Simulation summary

With r²SCAN, we obtain for Ca2MgSbO6 in P21/c a volume of 12.0 Å³/atom.
Calculations on tetragonal ordered Ba₀.₈Sr₀.₂F₂ in I4/m, #87 with r²SCAN yield a volume of 19.1 Å³/atom.
Calculations on CaSn2S4 in Pnma with r²SCAN+rVV10 yield a volume of 27.1 Å³/atom.
Calculations on tetragonal Ba₂IrNSe in P4/mmm, #123 with r²SCAN+rVV10 yield a volume of 24.9 Å³/atom.
With r²SCAN, we obtain for monoclinic Ca₂RhSnO₆ in P2₁/c, #14 a volume of 11.9 Å³/atom.
With r²SCAN+rVV10, we obtain for monoclinic Na₃Sc₂UTe₆ in C2/m, #12 a volume of 29.9 Å³/atom.
With r²SCAN+rVV10, we obtain for trigonal Y₂H₂Br₃Cl in P3m1, #156 a volume of 21.4 Å³/atom.
With r²SCAN, we obtain for monoclinic La₆Ru₂Zn in C2/m, #12 a volume of 29.4 Å³/atom.
Calculations on tetragonal AgTeSe₂ in I4mm, #107 with r²SCAN yield a volume of 24.3 Å³/atom.
Calculations on tetragonal Sc₅Mg₂RuIr₂ in P4/mbm, #127 with r²SCAN yield a volume of 20.2 Å³/atom.
With r²SCAN, we obtain for monoclinic KLiTlF₅ in C2/c, #15 a volume of 16.4 Å³/atom.
Calculations on Ti5Pd6Sn in Immm with r²SCAN yield a volume of 15.8 Å³/atom.
Calculations on monoclinic Sr₄MgIn in C2/c, #15 with r²SCAN yield a volume of 44.7 Å³/atom.
Calculations on Ba6Sb3O2 in I4/mmm with r²SCAN+rVV10 yield a volume of 35.3 Å³/atom.
With r²SCAN, we obtain for tetragonal Zr₂MoGa in P4/mmm, #123 a volume of 18.6 Å³/atom.
Calculations on Sr3Os2O10 in C2/m with r²SCAN yield a volume of 13.8 Å³/atom.